First-principles data

crystal  space group  case  theory  result
Mg₂ZnTe₃  Cc, monoclinic  gap: own, wavelength: 589, thickness: 500  an independent-particle absorption spectrum (r2SCAN, shifted to HSE06's gap)  calculated optical absorption edge minus bandgap 0.04 eV; n at 589 nm 2.59; birefringence at a wavelength of 589 nm 0.012
Ba2GeTe2Se2  P21/m  -  an independent-particle absorption spectrum (r2SCAN, shifted to HSE06's gap)  calculated optical absorption edge minus bandgap 0.52 eV; birefringence at a wavelength of 589 nm 0.488; n at 589 nm 2.92
YSc₃O₆  Ia3̄, cubic  -  an independent-particle absorption spectrum (r2SCAN, shifted to HSE06's gap)  calculated optical absorption edge minus bandgap 0.69 eV
Fe₉O₁₀  P1̄, triclinic  gap: own, wavelength: 700, thickness: 200  r2SCAN+U  calculated optical absorption edge minus bandgap 0.13 eV; n at 700 nm 2.28; birefringence at a wavelength of 700 nm 0.127
SnGeO₄  Cmmm, orthorhombic  -  an independent-particle absorption spectrum (r2SCAN, shifted to HSE06's gap)  calculated optical absorption edge minus bandgap 0.82 eV; birefringence at a wavelength of 589 nm 0.073; n at 589 nm 1.98
Hg2WO4  C2/c  gap: G0W0, wavelength: 589, thickness: 500  an independent-particle absorption spectrum (r2SCAN, shifted to G0W0's gap)  calculated optical absorption edge minus bandgap 0.16 eV; n at 589 nm 2.38; birefringence at a wavelength of 589 nm 0.467
Ba₂Sr₂CaTi₅O₁₅  Amm2, orthorhombic  -  an independent-particle absorption spectrum (r2SCAN, shifted to HSE06's gap)  calculated optical absorption edge minus bandgap 0.60 eV; birefringence at a wavelength of 589 nm 0.057; n at 589 nm 2.26
YAlGeO₅  Pbam, orthorhombic  -  an independent-particle absorption spectrum (r2SCAN, shifted to HSE06's gap)  calculated optical absorption edge minus bandgap 0.04 eV; birefringence at a wavelength of 589 nm 0.047; n at 589 nm 1.87
barium dititanate (BaTi₂O₅)  Pnma, orthorhombic  gap: HSE06, wavelength: 589, thickness: 500  an independent-particle absorption spectrum (r2SCAN, shifted to HSE06's gap)  calculated optical absorption edge minus bandgap 0.31 eV; n at 589 nm 2.09; birefringence at a wavelength of 589 nm 0.107
K2GeTe4  P21/c  gap: HSE06, wavelength: 589, thickness: 500  an independent-particle absorption spectrum (r2SCAN, shifted to HSE06's gap)  calculated optical absorption edge minus bandgap 0.11 eV; n at 589 nm 3.18; birefringence at a wavelength of 589 nm 0.241
Rb2Ti4O9  C2/m  gap: own, wavelength: 589, thickness: 500  DFT-r2SCAN  calculated optical absorption edge minus bandgap 0.08 eV; calculated Kane energy at the minimum direct band gap 0.79 eV; n at 589 nm 2.09; birefringence at a wavelength of 589 nm 0.097
Sb₂AsS₂  C2/m, monoclinic  gap: HSE06, wavelength: 589, thickness: 500  an independent-particle absorption spectrum (r2SCAN+rVV10, shifted to HSE06's gap)  calculated optical absorption edge minus bandgap 0.26 eV; n at 589 nm 4.36; birefringence at a wavelength of 589 nm 1.149